{"formula": "La2O3", "sg": "No. 164", "case": "C diffusing interstitially, hexagonal, net charge +4", "xc": "HSE06 hybrid DFT", "migration barrier (within the (0 0 1) plane) [eV]": 1.46}
{"formula": "V2MnPd9", "sg": "P4/mmm", "xc": "r2SCAN with spin–orbit coupling", "orbital moments (spins along c, V) [μB]": 0.002, "orbital moments (spins along c, Mn) [μB]": 0.014, "orbital moments (spins along a, V) [μB]": 0.009, "orbital moments (spins along a, Mn) [μB]": 0.013}
{"formula": "LaRh2IrB", "sg": "No. 123", "xc": "r2SCAN meta-GGA", "field gradient's asymmetry (Rh)": 0.11}
{"formula": "Rb2Cu(O2)Cl4", "sg": "No. 139", "xc": "r2SCAN+rVV10", "distance to the next valence band of its spin [eV]": 0.75}
{"formula": "In5GaSn2", "sg": "Pbam", "xc": "r2SCAN meta-GGA", "energy above hull [meV/atom]": 94}
{"formula": "YAu2Zn2Ga", "sg": "No. 164", "xc": "r2SCAN meta-GGA", "field gradient Vzz (Au) [×10²¹ V/m²]": 18.7, "field gradient's asymmetry (Au)": 0.00, "quadrupole coupling size (Au) [MHz]": 248, "highest NQR line (Au) [MHz]": 124}
{"formula": "CaFeIr", "sg": "No. 74", "xc": "r2SCAN with spin–orbit coupling", "magnetic anisotropy constant [MJ/m³]": 1.22, "magnetic anisotropy energy [meV per magnetic atom]": 0.40}
{"formula": "La2Ir3Si", "sg": "No. 166", "xc": "r2SCAN meta-GGA", "quadrupole coupling size (Ir) [MHz]": 414, "highest NQR line (Ir) [MHz]": 223, "field gradient Vzz (Si) [×10²¹ V/m²]": -0.34}
{"formula": "K2Au2SnS4", "sg": "No. 2", "xc": "r2SCAN with spin–orbit coupling", "undoped Seebeck coefficient (900 K) [μV/K]": -708}
{"formula": "ZrCl3", "sg": "No. 193", "xc": "r2SCAN meta-GGA", "cohesive energy [eV per atom]": 4.45}
{"formula": "HfTa(PO4)3", "sg": "R3c", "case": "at 300 K", "xc": "r2SCAN meta-GGA", "frequency below which heat is carried (50%) [cm-1]": 68}
{"formula": "Co(CO3)(O2)", "sg": "No. 1", "xc": "r2SCAN+U+rVV10", "net moment [μB/atom]": 0.14}
{"formula": "Fddd Sc2S3(001) on Fd-3m C(110)", "xc": "r2SCAN+rVV10", "work of separation [J/m²]": 1.10, "interface dipole [eV]": -0.63}
{"formula": "FrCuMnF6", "sg": "P-1", "xc": "r2SCAN+U", "electrons per atom (filled shells, Cu 3d)": 9.1, "band centre from the valence band top (filled shells, Cu 3d) [eV]": -1.98, "electrons per atom (filled shells, Mn 3d)": 4.8, "band centre from the valence band top (filled shells, Mn 3d) [eV]": -4.10, "electrons per atom (filled shells, F 2p)": 5.7, "band centre from the valence band top (filled shells, F 2p) [eV]": -4.31}
{"formula": "Ra2AmTaO6", "sg": "No. 148", "xc": "HSE06 hybrid DFT", "computed band gap [eV]": 2.93}
{"formula": "Ba3W2O9", "sg": "No. 167", "case": "point defect O_i, in the growth that favours it most", "xc": "r2SCAN with HSE06 band edges", "remark": "further charges may be stable", "formation energy with Fermi level at valence band top (charge +2) [eV]": 0.61, "formation energy with Fermi level at valence band top (charge +1) [eV]": 1.12}
{"formula": "Ba2LaTaO6", "sg": "No. 12", "case": "point defect W_Ta", "xc": "r2SCAN with HSE06 band edges", "remark": "further charges may be stable", "transition level above valence band (+1/0) [eV]": 4.04, "transition level below conduction band (+1/0) [eV]": 1.06, "transition level above valence band (0/-1) [eV]": 4.46, "transition level below conduction band (0/-1) [eV]": 0.64, "transition level above valence band (-1/-2) [eV]": 4.74, "transition level below conduction band (-1/-2) [eV]": 0.36}
{"formula": "Ca3Ni3Si2", "sg": "No. 62", "case": "point defect v_Si^0, site 4c at 0.12 0.25 0.89, Si-rich", "xc": "r2SCAN meta-GGA", "unrelaxed formation energy [eV]": 2.91}
{"formula": "AuC3NH5Cl", "sg": "No. 11", "case": "197Au Mössbauer spectroscopy", "xc": "r2SCAN+rVV10", "quadrupole splitting (Au) [mm/s]": -6.63, "field gradient Vzz (Au) [×10²¹ V/m²]": -62.5, "field gradient's asymmetry (Au)": 0.01}
{"formula": "Ba2Zr7O16", "sg": "No. 148", "case": "point defect Nb_Zr, site 3a at 0 0 0", "xc": "r2SCAN with HSE06 band edges", "zero phonon line (hole capture at charge 0) [eV]": 4.43, "relaxation energy (hole capture at charge 0) [eV]": 0.67, "mean phonon energy (hole capture at charge 0) [meV]": 86, "lower bound on the Huang Rhys factor (hole capture at charge 0)": 7.8, "classical barrier to nonradiative capture (hole capture at charge 0) [eV]": 5.31, "emission peak if radiative (hole capture at charge 0) [eV]": 3.76}
{"formula": "AuRuF6", "sg": "No. 12", "case": "197Au Mössbauer spectroscopy", "xc": "r2SCAN+rVV10", "quadrupole splitting (Au) [mm/s]": -0.72, "field gradient Vzz (Au) [×10²¹ V/m²]": -6.64, "field gradient's asymmetry (Au)": 0.41}
{"formula": "Y2IrPtIn4", "sg": "No. 38", "case": "193Ir Mössbauer spectroscopy", "xc": "r2SCAN meta-GGA", "quadrupole splitting (Ir) [mm/s]": 1.18, "field gradient Vzz (Ir) [×10²¹ V/m²]": 6.82, "field gradient's asymmetry (Ir)": 0.87}
{"formula": "Ba3Np2O4N3", "sg": "No. 2", "xc": "r2SCAN meta-GGA", "mean Bader charge (Ba) [e]": 1.53, "mean Bader charge (Np) [e]": 2.43, "mean Bader charge (O) [e]": -1.30, "mean Bader charge (N) [e]": -1.41}
{"formula": "Ca2Pt3O8", "sg": "R-3m", "case": "interstitial Ca, in equilibrium with the phases into which the crystal would decompose", "xc": "r2SCAN with HSE06 band edges", "remark": "further charges may be stable", "formation energy with Fermi level at valence band top (charge +2) [eV]": 1.12}
{"formula": "Li2Ga2GeS6", "sg": "No. 43", "xc": "r2SCAN meta-GGA", "rms displacement at 298 K (Ge, a) [Å]": 0.103, "rms displacement at 298 K (Ge, b) [Å]": 0.097, "rms displacement at 298 K (Ge, c) [Å]": 0.110, "rms displacement at 298 K (S, a) [Å]": 0.114, "rms displacement at 298 K (S, b) [Å]": 0.126, "rms displacement at 298 K (S, c) [Å]": 0.122}
{"formula": "Co5RhPt6", "sg": "Immm", "xc": "r2SCAN with spin–orbit coupling", "orbital moments (spins along b, Rh) [μB]": 0.071, "orbital moments (spins along a, Rh) [μB]": 0.046}
{"formula": "TiIrCu", "sg": "No. 63", "xc": "r2SCAN meta-GGA", "quadrupole coupling size (Ir) [MHz]": 275, "highest NQR line (Ir) [MHz]": 141}
{"formula": "Co4Ga3Sn", "sg": "No. 166", "xc": "r2SCAN with spin–orbit coupling", "magnetic anisotropy constant [MJ/m³]": -0.025, "magnetic anisotropy energy [meV per magnetic atom]": -0.0039}
{"formula": "KAsF6", "sg": "No. 166", "case": "point defect Si_As, in the growth that favours it most", "xc": "r2SCAN with HSE06 band edges", "remark": "further charges may be stable", "formation energy with Fermi level in mid gap [eV]": 0.01}
{"formula": "GeTa2O6", "sg": "Cc", "case": "W on Ta's site, site 4a at 0.33 0.25 0.03, in the growth that favours it most", "xc": "r2SCAN with HSE06 band edges", "formation energy with Fermi level in mid gap [eV]": 0.44}
{"formula": "FeCoIr", "sg": "No. 107", "xc": "r2SCAN meta-GGA", "field gradient Vzz (Ir) [×10²¹ V/m²]": 2.96, "field gradient's asymmetry (Ir)": 0.00, "quadrupole coupling size (Ir) [MHz]": 58.4, "highest NQR line (Ir) [MHz]": 29.2}
{"formula": "Li2HgSnSe4", "sg": "No. 121", "xc": "r2SCAN+rVV10", "field gradient Vzz (Hg) [×10²¹ V/m²]": 4.72, "field gradient's asymmetry (Hg)": 0.00}